{"formula": "gas-phase dissociative electron attachment e⁻ + AgCl(PMe3) → Ag(PMe3)⁻ (as loosely held pieces) + Cl", "xc": "PBE0-D3(BJ)//ωB97X-D3(BJ)", "remark": "not checked against measurements", "thermochemical threshold E_th(0 K) [eV]": 3.63}
{"formula": "gas-phase dissociative ionization e⁻ + SnMe4 → SnMe3⁺ + CH3 + 2 e⁻", "xc": "ωB97M-V//ωB97X-D3(BJ)", "remark": "not checked against measurements", "thermochemical threshold E_th(0 K) [eV]": 9.30}
{"formula": "the gas-phase ion-pair formation e⁻ + Ru(NMe2)3 → Ru(NMe2)2⁺ + NMe2⁻ + e⁻", "xc": "PBE0-D3(BJ)//ωB97X-D3(BJ)", "remark": "not checked against measurements", "thermochemical threshold E_th(0 K) [eV]": 8.87}
{"formula": "gas-phase dissociative electron attachment e⁻ + Ti(OMe)4 → Ti(OMe)3⁻ + OCH3", "xc": "ωB97M-V//ωB97X-D3(BJ)", "remark": "not checked against measurements", "thermochemical threshold E_th(0 K) [eV]": 3.75}
{"formula": "gas-phase electron-impact dissociative ionization MoF5(OH) + e⁻ → OH⁺ + MoF5 + 2e⁻", "xc": "B2GP-PLYP-D3(BJ)//ωB97X-D3(BJ)", "remark": "not checked against measurements", "thermochemical threshold E_th(0 K) [eV]": 15.87}
{"formula": "gas-phase dissociative electron attachment e⁻ + AsMe3 → AsMe2⁻ + CH3", "xc": "r2SCAN-D4//ωB97X-D3(BJ)", "remark": "not checked against measurements", "thermochemical threshold E_th(0 K) [eV]": 1.95}
{"formula": "gas-phase ion-pair formation e⁻ + Ti(NMe2)(OH)3 → Ti(OH)3⁺ + NMe2⁻ + e⁻", "xc": "B2GP-PLYP-D3(BJ)//ωB97X-D3(BJ)", "remark": "not checked against measurements", "thermochemical threshold E_th(0 K) [eV]": 9.96}
{"formula": "reaction CH2NH2(g) + e⁻ → NH2CH(g) + H⁻(g)", "case": "parent molecule: aminomethyl radical", "xc": "PBE0-D3(BJ)//ωB97X-D3(BJ)", "remark": "not checked against measurements", "thermochemical threshold E_th(0 K) [eV]": 2.67}
{"formula": "electron-impact fragmentation of CoF(CO)2 gas into the anion CoF(CO)⁻ and the cation CO⁺", "xc": "B2GP-PLYP-D3(BJ)//ωB97X-D3(BJ)", "remark": "not checked against measurements; spin-contaminated", "thermochemical threshold E_th(0 K) [eV]": 13.77}
{"formula": "gas-phase DI process e⁻ + Si(CF3)Cl → 2e⁻ + SiCl⁺ + CF3", "xc": "PBE0-D3(BJ)//ωB97X-D3(BJ)", "remark": "not checked against measurements", "thermochemical threshold E_th(0 K) [eV]": 10.18}
{"formula": "the gas-phase dissociative ionization e⁻ + PH(OH) → PH⁺ + OH + 2 e⁻", "xc": "r2SCAN-D4//ωB97X-D3(BJ)", "remark": "not checked against measurements", "thermochemical threshold E_th(0 K) [eV]": 14.11}
{"formula": "e + MoOCl2 → Cl + MoOCl+ + 2e (dissociative ionization, gas phase)", "xc": "CCSD(T)//ωB97X-D3(BJ)", "remark": "not checked against measurements; some of this molecule's thresholds have a large triples correction", "thermochemical threshold E_th(0 K) [eV]": 12.69}
{"formula": "the gas-phase ion-pair formation e⁻ + ZnCl(NEt2) → Zn(NEt2)⁺ + Cl⁻ + e⁻", "xc": "B2GP-PLYP-D3(BJ)//ωB97X-D3(BJ)", "remark": "not checked against measurements", "thermochemical threshold E_th(0 K) [eV]": 8.19}
{"formula": "gas-phase dissociative electron attachment e⁻ + Al(nPr)Cl2 → AlCl2 + nPr⁻", "xc": "r2SCAN-D4//ωB97X-D3(BJ)", "remark": "not checked against measurements", "thermochemical threshold E_th(0 K) [eV]": 3.28}
{"formula": "the gas-phase dissociative ionization e⁻ + Si(allyl)Cl3 → Si(allyl)Cl2 + Cl⁺ + 2 e⁻", "xc": "ωB97M-V//ωB97X-D3(BJ)", "remark": "not checked against measurements", "thermochemical threshold E_th(0 K) [eV]": 17.85}
{"formula": "gas-phase dissociative electron attachment e⁻ + GeMe2Br → GeMe2 + Br⁻", "xc": "ωB97M-V//ωB97X-D3(BJ)", "remark": "not checked against measurements; a structure keeps a stray imaginary mode", "thermochemical threshold E_th(0 K) [eV]": -0.78}